Simulation summary

| formula | case | method | remark | result |
|---|---|---|---|---|
| gas-phase dissociative ionization e⁻ + TiCpBr3 → TiCpBr2⁺ + Br + 2 e⁻ | - | B2GP-PLYP-D3(BJ)//ωB97X-D3(BJ) | not checked against measurements | 0 K thermochemical threshold energy 10.64 eV |
| Si36F8O68 model of FSG (SiOF) containing 7 atom % F | reaction Si-O + HF → Si-F + H-O of one molecule with one Si-O bond, at one 1.63 Å bond picked for a low transition state, with the attacked Si bonded to 4 O, and the leaving O to 2 Si at an angle of 132° to the bond | PBE0-D3(BJ) on r²SCAN+rVV10 geometries | barely checked against measurements; the glass is a bond-switching model; probably about 0.2 eV too low, to judge by coupled cluster on molecules; the highest of 2 saddles | transition state energy E_TS (referenced to the free gas and pristine glass) 0.73 eV; activation barrier ΔE‡ referenced to the molecule's most stable precursor state at the bond 1.14 eV |
| bare W(110) | tricarbonyl(cycloheptatriene)molybdenum adsorbed on a full inhibitor layer of 3-hexyne (bound by hexyne → C6H9* + ½ H2; 3.4 per nm²), less one molecule per cell,, 1.48 nm² cell | transition-state theory on optB88-vdW//r²SCAN+rVV10 | not checked against measurements; it binds more strongly between the inhibitors; with estimated vibrations | Arrhenius activation energy for molecular desorption (250 °C) 1.08 eV; log10(k_des/s⁻¹) for molecular desorption at 150 °C 9.2; log10(k_des/s⁻¹) for molecular desorption at 250 °C 11.7 |
| gallium zinc oxide (amorphous, 1 Ga per 2 Zn) | O atom (bonded to 2 Ga and 2 Zn; 3.85 Å from the defect) at interstitial H (charge -1; as a hydroxyl; nearest metals Zn at 2.3 Å, Zn at 2.4 Å, Ga at 2.6 Å, Ga at 2.6 Å and Ga at 2.9 Å) | r2SCAN meta-GGA | not checked against measurements; a learned potential made the glass; metals trap two of the electrons, and in HSE06 such forms are almost never as stable as charge +1; without the cell's charged background, about 0.2 eV higher per unit of positive charge; with the core hole its sign may differ | initial-state O 1s binding energy relative to the average for oxygen in the defect-free film 0.26 eV; initial-state oxygen 1s core-electron binding energy minus that of the same atom without the defect 0.01 eV |
| amorphous indium gallium zinc oxide (In:Ga:Zn = 10:1:1 in atomic ratio) with interstitial oxygen | at a site where it rests at charge 0 as a peroxide ion, with O bonded to In at 2.18 Å, In at 2.26 Å, and O bonded to In at 2.16 Å, In at 2.22 Å | HISS | a learned potential made the glass; not checked against measurements, and a related check on crystals missed; a single hole may be bound too weakly; one site in one model | transition level ε(0/-) measured down from the CBM 0.49 eV; transition level ε(-/2-) measured down from the CBM 1.25 eV; transition level ε(0/-) measured from the VBM 2.49 eV; transition level ε(-/2-) measured from the VBM 1.73 eV |
| electron-induced dipolar dissociation of gaseous Te(NH2)2 into Te(NH2)⁺ and NH2⁻ | - | B2GP-PLYP-D3(BJ)//ωB97X-D3(BJ) | not checked against measurements; a ground state's spin is unsure | 0 K thermochemical threshold energy 9.69 eV |
| amorphous Si3N4 surface with 4.3 NH2 nm⁻² and 4.3 NH nm⁻² | reaction [C2HN3]H* + RuO4 → [C2HN3]ORuO2(OH)* at a full inhibitor layer of 1,2,4-triazole (bound by triazole + NH2* → C2H2N3* + NH3; 3.4 per nm²), less one molecule per cell,, 1.16 nm² cell, gas at 10 Pa | transition-state theory on optB88-vdW//r²SCAN+rVV10 | not checked against measurements; its edge-sharing tetrahedra may be unusually reactive; one patch of a glass that a learned potential made; the slab has a lower form; with estimated vibrations | log10 of the site-normalised net rate (s⁻¹) at 150 °C, parallel reactions not considered -5.3; log10 of the site-normalised net rate (s⁻¹) at 250 °C, parallel reactions not considered -4.2; log10 of the site-normalised net rate (s⁻¹) at 350 °C, parallel reactions not considered -3.5 |
| amorphous InGaZnO4 (a-InGaZnO4) | H atom (neighbours Zn at 1.65 Å (which has 4 O), Zn at 2.11 Å (3 O), In at 2.25 Å (3 O); nearest O at 2.65 and 2.71 Å) at an O vacancy holding one H (charge 0; as H on metal; the missing O was bonded to 1 In and 3 Zn; nearest metals In at 1.6 Å, Zn at 2.2 Å, Zn at 2.3 Å, Zn at 3.0 Å and In at 3.2 Å) | LAK on r²SCAN geometries | not checked against measurements; a learned potential made the glass; it may ionize in a larger cell; this form is never the stable one in HSE06 | A_iso(¹H) 141 MHz; principal value of A(¹H) with the smallest magnitude 133 MHz; ¹H A-tensor principal value (middle by absolute value) 133 MHz; principal hyperfine parameter A_ii of ¹H (largest in magnitude) 157 MHz |